Simulation summary

cyclo[C(CH2CH3)CH2CH2CH2CH]* → cyclo[C(CH2CH3)CH2CH2CHCH]* + H* on Al/Ir-terminated IrAl(110) by harmonic transition-state theory on rev-vdW-DF2 (remark: this method missed its lab check on barriers) -> log10 of the forward rate constant in s⁻¹ at 200 °C 6.4, log10 of the forward rate constant in s⁻¹ at 300 °C 7.6, log10 of the forward rate constant in s⁻¹ at 400 °C 8.5, log10(k_rev/s⁻¹) at 300 °C, per site at unit coverages 4.3, log10 of the reactive sticking coefficient at 300 °C -0.4
reaction Ir(cod)(Cp)* → Ir(cyclo[CCHCHCHCH])(cod)* + H* on Ir(211), cod: 1,5-cyclooctadiene by harmonic transition-state theory on RPBE//rev-vdW-DF2 -> log10 of the forward rate constant in s⁻¹ at 200 °C 13.0, log10 of the forward rate constant in s⁻¹ at 300 °C 13.1, log10 of the forward rate constant in s⁻¹ at 400 °C 13.1, log10(k_rev/s⁻¹) at 300 °C, per site at unit coverages -10.8, log10 of the reactive sticking coefficient at 300 °C -6.3
the reaction SiI2OC(CH3)(CHC(CH3)(O))* → SiIOC(CH3)(CHC(CH3)(O))* + I* on Si-terminated PtSi(011) (axes b < a < c) by harmonic transition-state theory on rev-vdW-DF2 (remark: this method missed its lab check on barriers) -> log10 of the forward rate constant in s⁻¹ at 200 °C 11.0, log10 of the forward rate constant in s⁻¹ at 300 °C 11.3, log10 of the forward rate constant in s⁻¹ at 400 °C 11.5, log10(k_rev/s⁻¹) at 300 °C, per site at unit coverages 8.0
MoO(NH3)(OH)*-to-MoO(H2O)(NH2)* conversion on Mo/N-terminated beta-Mo2N(001) by harmonic transition-state theory on optB88-vdW//rev-vdW-DF2 (remark: the same calculation in rev-vdW-DF2 missed its lab check on barriers; only an estimate, as no saddle converged) -> log10 of the forward rate constant in s⁻¹ at 200 °C -0.8, log10 of the forward rate constant in s⁻¹ at 300 °C 1.5, log10 of the forward rate constant in s⁻¹ at 400 °C 3.2, log10 of the reverse rate constant in s⁻¹ at 300 °C 5.9
the reaction SiBr2* → SiBr* + Br* on Si-terminated tetragonal MoSi2(112) by harmonic transition-state theory on optB88-vdW//rev-vdW-DF2 (remark: the same calculation in rev-vdW-DF2 missed its lab check on barriers) -> log10 of the forward rate constant in s⁻¹ at 200 °C 10.4, log10 of the forward rate constant in s⁻¹ at 300 °C 10.7, log10 of the forward rate constant in s⁻¹ at 400 °C 11.0, log10 of the reactive sticking coefficient at 300 °C 0.0
breakdown of CH3C(C)CH already adsorbed on ruthenium (10-11) into CH3CC* and CH* by harmonic transition-state theory on optB88-vdW//rev-vdW-DF2 (remark: the same calculation in rev-vdW-DF2 missed its lab check on barriers) -> log10 of the forward rate constant in s⁻¹ at 200 °C 6.5, log10 of the forward rate constant in s⁻¹ at 300 °C 7.6, log10 of the forward rate constant in s⁻¹ at 400 °C 8.4, log10(k_rev/s⁻¹) at 300 °C, per site at unit coverages 1.1
Ti(CH3)Cl3* + AlCl2* ⟶ Ti(CH3)Cl2* + AlCl3* step at the Al-terminated γ-TiAl (110) slab by harmonic transition-state theory on rev-vdW-DF2 (remark: this method missed its lab check on barriers) -> log10 of the forward rate constant in s⁻¹ at 200 °C, per site at unit coverages 8.5, log10 of the forward rate constant in s⁻¹ at 300 °C, per site at unit coverages 9.2, log10 of the forward rate constant in s⁻¹ at 400 °C, per site at unit coverages 9.7, log10(k_rev/s⁻¹) at 300 °C, per site at unit coverages 11.6
the reaction WO2Cl* → WO2* + Cl* on Si-terminated tetragonal WSi2(112) by harmonic transition-state theory on RPBE//rev-vdW-DF2 (remark: the saddle has no imaginary mode on a rigid slab; the surface itself rearranges) -> log10 of the forward rate constant in s⁻¹ at 200 °C 7.6, log10 of the forward rate constant in s⁻¹ at 300 °C 8.4, log10 of the forward rate constant in s⁻¹ at 400 °C 9.0